First-principles data

According to LDA (VWN), MnNiGe in #194 (moments aligned ↑↑↓↓) has a highest spin moment of any atom of 2.543 μ_B and an energy relative to the solution from a ferromagnetic initial guess of 26.05 meV per Mn atom.

At the PET-OMat-S (machine-learned potential) level, Eu2Au4AgSn3 in #115 shows a minimum optical phonon frequency ω_min at the Γ point (imaginary modes negative) of -32.96 cm-1.

According to DFT (r2SCAN), Li2Ba2PBi in #187 has a calculated band-gap energy of 1.0 eV.

At the PET-OMat-S (machine-learned potential) level, ZrFeCoSi in P4222 (remark: without LO-TO splitting) shows a maximum zone-center phonon frequency (no LO-TO splitting) of 333 cm-1.

When TlNiF3 (6H, P63/mmc) is measured, the saturation moment per atom is 0.084 μB (77 K). According to DFT-PBEsol, cubic perovskite TlNiF3 (remark: not the ground state) has a total magnetic moment per atom of 0.4 μ_B/atom.

According to DFT-PBEsol, ordered TiTa0.5Nb0.5NiGa5 in #139 has a calculated band-gap energy of 0.0 eV.

According to SevenNet-0 (machine-learned potential), BaAu3Ni2 in #191 has a Hill shear modulus of 32.06 GPa, an E_VRH of 87.93 GPa, an elastic modulus C11 of 152.9 GPa, an elastic modulus C12 of 87.84 GPa, an elastic modulus C13 of 88.09 GPa and an elastic modulus C33 of 198.3 GPa.

According to MS-PBEl, ordered Hf0.75Ti0.25O2 in #121 has a calculated smallest direct gap of 3.878 eV.

According to TM, AgHgInTe3 in Cc has a calculated band-gap energy of 0.0 eV.

At the DFT-PBEsol level, MgMnAu2 in #225 shows a total magnetic moment per atom of 1.0 μ_B/atom.

At the r2SCAN+rVV10 level, Ta4Cu in #87 shows a mean density of states in a window of roughly ±0.2 eV centred on EF of 1.022 states/eV per atom.

According to DFT (r2SCAN), BePb4SSe4 in I4/m has a ρ of 7.495 g/cm^3, a mean nearest-neighbour (NN) spacing of 2.640 angstrom, a unit cell dimension a of 9.272 angstrom, a cell length c of 6.112 angstrom and a ⟨d⟩ from the Be site to its 6 NNs of 2.646 angstrom.

At the hybrid DFT (HSE06) level, NaCaCoH6 in #216 shows a CBM effective mass of 0.70 mₑ.

According to DFT (r2SCAN), BaCdPF in #129 has a minimum optical phonon frequency ω_min at the Γ point (imaginary modes negative) of 57.24 cm-1.

According to DFT (r2SCAN), RaCrF6 in #166 (keeping the RaMoF6 lattice) has a total magnetic moment per atom of 0.2 μ_B/atom.

At the rMS-RPBEl level, Mn6BSi2 in #189 (FM) shows an average volume per atom of 12 A^3/atom.

According to MACE-MPA-0+D3(BJ) (machine-learned potential), alpha-BiFeO3 ([0001]–[11-20] shear strain: +3.6%) has an energy difference ΔE with respect to the unstrained lattice of 2.542 meV/atom and a shear component of the stress tensor of 1.761 GPa.

According to PET-OMat-S (machine-learned potential), Ca4CdSn2 in #166 has a minimum optical phonon frequency ω_min at the Γ point (imaginary modes negative) of 61.53 cm-1.

At the DFT (LDA) level, Sn3ZnO4 in Amm2 shows a hole effective mass (harmonic mean over directions) of 0.676 mₑ.

At the vdW-DF3-opt2 level, RhGa2 in #123 shows a mean density of states in a window of roughly ±0.2 eV centred on EF of 0.539 states/eV per atom and a mean carrier speed at the Fermi energy of 5.940 10⁵ m/s.

According to PET-MAD-S 1.6 (machine-learned potential), InGa3PSb3 in Amm2 (-1.5% biaxial strain in the (100) plane) has an energy difference ΔE with respect to the unstrained lattice of 4.271 meV/atom and an average in-plane normal stress (+ tensile, − compressive) of -1.686 GPa.

At the DFT (r2SCAN) level, MgNiZn10 in #44 shows an average volume per atom of 14 A^3/atom.

According to PET-MAD-S 1.6 (machine-learned potential), CdSb2 in #98 has an E_form of 0.0 eV per atom.

According to DFT (r2SCAN), Cu3Ni in #123 has a mean density of states in a window of roughly ±0.2 eV centred on EF of 0.520 states/eV per atom and a mean carrier speed at the Fermi energy of 5.382 10⁵ m/s.